Calculated properties

Q: What does r²SCAN+rVV10 give for Fe₃Co (No. 139)?
A: The density of states within about 0.4 eV of the Fermi energy is 0.442 states/eV per atom, the spin polarisation in the vicinity of the Fermi level is -41.03 % and the maximum site-projected spin moment is 2.871 μB.

Q: What does HSE give for Ti₅Ru₆Zn (No. 71)?
A: The density of states within about 0.4 eV of the Fermi energy is 0.377 states/eV per atom.

Task: estimate the GGA-PBEsol result for Ba₂V₂Ni₂As₃P (No. 5).
Answer: density of states within about 0.4 eV of the Fermi energy 0.560 states/eV per atom, spin polarisation in the vicinity of the Fermi level 36.86 %, maximum site-projected spin moment 1.061 μB and BaVNiP₂–BaVNiAs₂ mixing energy (I4̄m2 endmembers as reference) 1.247 meV/atom

Q: What does r²SCAN give for Fe₂CuCo₂Pt₄ (No. 12)?
A: The density of states within about 0.4 eV of the Fermi energy is 0.666 states/eV per atom, the spin polarisation in the vicinity of the Fermi level is -50.77 %, the maximum site-projected spin moment is 3.136 μB and the Fe₃Co₂Pt₄–Cu₃Co₂Pt₄ mixing energy (C2/m endmembers as reference) is 26.93 meV/atom.

Q: What does optB86b-vdW give for an Au atom occupying a Ni lattice site in Ru₃Ni (No. 187) (substitution level 1/9)?
A: The density of states within about 0.4 eV of the Fermi energy is 1.026 states/eV per atom.

Task: estimate the GGA-PBEsol result for a Mg atom occupying a Ti lattice site (13-fold site) in ZrTi₃Ru₂ (No. 123) (substitution level 1/12).
Answer: density of states within about 0.4 eV of the Fermi energy 0.731 states/eV per atom

Q: What does GGA-PBEsol give for a Hg atom occupying an Al lattice site (3-fold site) in Sr₅Al₅Sn (No. 187) (substitution level 1/20)?
A: The density of states within about 0.4 eV of the Fermi energy is 0.428 states/eV per atom.

Q: What does HSE give for an Ag atom occupying a Cu lattice site in Rh₃Cu (No. 139) (dopant: Ag, 10%)?
A: The density of states within about 0.4 eV of the Fermi energy is 0.872 states/eV per atom.

Q: What does LDA give for Ca₄HfNb₃N₈ (No. 166)?
A: The density of states within about 0.4 eV of the Fermi energy is 0.307 states/eV per atom.

Q: What does optB88-vdW give for a Zn atom occupying a Pt lattice site in fluorite-type PtAl₂ (No. 225) (dopant: Zn, 25%)?
A: The density of states within about 0.4 eV of the Fermi energy is 0.357 states/eV per atom.

Q: What does rVV10 give for a neutral Mg vacancy in MgYNi4 (F-43m) (24-atom cell)?
A: The density of states within about 0.4 eV of the Fermi energy is 0.944 states/eV per atom.

Q: What does HSE give for neutral Fe on the P site in ScFe₂CP (No. 63) (calculated in a cell of 30 atoms)?
A: The density of states within about 0.4 eV of the Fermi energy is 0.328 states/eV per atom.

Q: What does r²SCAN+SOC give for a Hg atom occupying a Zn lattice site (8-fold site) in Sr₂Ag₄Zn₃In (No. 21) (substitution level 1/9)?
A: The density of states within about 0.4 eV of the Fermi energy is 0.451 states/eV per atom.

Q: What does r²SCAN give for a Co atom occupying a Rh lattice site (6-fold site) in Yb₄Rh₇Sb₆ (No. 229) (substitution level 1/14) (remark: doubtful)?
A: The density of states within about 0.4 eV of the Fermi energy is 1.806 states/eV per atom, the spin polarisation in the vicinity of the Fermi level is -50.16 % and the M_tot per cell is 4.079 μB.

Task: estimate the MVS result for a Tl atom occupying an In lattice site (site 1 of 2) in MgRh₄In₃ (No. 139) (dopant: Tl, 8.33%).
Answer: density of states within about 0.4 eV of the Fermi energy 0.249 states/eV per atom

Q: What does GGA-PBEsol give for Ce substituting for La in CaLa2CoBi (P2/m) (1 in 12)?
A: The density of states within about 0.4 eV of the Fermi energy is 0.727 states/eV per atom.